dehydrated amorphous SiO$_2$ surface exposing strained silicon atoms and bearing 1.4 free OH groups per square nanometer, C atom (in C5HF6O2; bonded to 3 F and C; C-F 1.33 to 1.35 Å, C-C 1.52 Å) of reacted hexafluoroacetylacetone (enol) (split into C5HF6O2 (on Si) and H (on O)), at a coverage of 0.69/nm² by HSE06 ΔSCF on r2SCAN+rVV10 geometries (remark: not checked against measurements; one small patch, and a learned potential made the glass; the surface is metastable, as it has a lower form; other products may be lower) => C 1s XPS chemical shift vs. gas-phase Hhfac (reference C bound to 3 F and C, heavy-neighbor distances 1.32, 1.34, 1.35 and 1.54 Å) -0.34 eV